formula	system	method	remark	initial-state Zn 1s binding-energy shift (relative to its element's mean in the defect-free film) [eV]	initial-state Zn 1s binding-energy shift (relative to the same atom without the defect) [eV]
amorphous gallium zinc oxide with an atomic Ga:Zn ratio of 1:2	Zn atom (bonded to 4 O; 3.83 Å from the defect) at an O vacancy (charge 0; the missing O was bonded to 2 Ga and 2 Zn; nearest metals Ga at 1.5 Å, Zn at 1.5 Å, Ga at 1.9 Å, Zn at 2.9 Å and Ga at 3.5 Å)	r2SCAN	not checked against measurements; a learned potential made the glass; with the core hole its sign may differ	0.17	0.10
amorphous indium zinc oxide with an atomic In:Zn ratio of 1:2	Zn atom (bonded to 5 O; to 4 O without the defect; 2.72 Å from the defect) at interstitial H (charge -1; as a hydroxyl; nearest metals Zn at 2.4 Å, In at 2.5 Å, Zn at 2.6 Å, In at 2.7 Å and Zn at 2.7 Å)	r2SCAN	not checked against measurements; a learned potential made the glass; it may ionize in a larger cell; metals trap two of the electrons, and in HSE06 such forms are almost never as stable as charge +1; without the cell's charged background, about 0.2 eV higher per unit of positive charge; with the core hole its sign may differ	0.16	0.21
amorphous indium zinc oxide with an atomic In:Zn ratio of 1:5	Zn atom (neighbours O at 1.92, 1.95, 1.97 and 2.13 Å; nearest metal Zn at 2.94 Å; 2.45 Å from the defect) at interstitial H (charge +1; as a hydroxyl; nearest metals Zn at 2.4 Å, Zn at 2.4 Å, Zn at 2.5 Å, Zn at 2.8 Å and Zn at 2.8 Å)	r2SCAN	not checked against measurements; a learned potential made the glass; without the cell's charged background, about 0.2 eV higher per unit of positive charge; with the core hole its sign may differ	-0.08	-0.73
amorphous In-Zn oxide (In:Zn = 1:3)	Zn atom (bonded to 4 O; 3.69 Å from the defect) at an O vacancy (charge +2; the missing O was bonded to 4 Zn; nearest metals Zn at 2.2 Å, Zn at 2.4 Å, Zn at 2.5 Å, Zn at 2.8 Å and Zn at 3.5 Å)	r2SCAN	not checked against measurements; a learned potential made the glass; without the cell's charged background, about 0.2 eV higher per unit of positive charge; with the core hole its sign may differ	0.30	0.28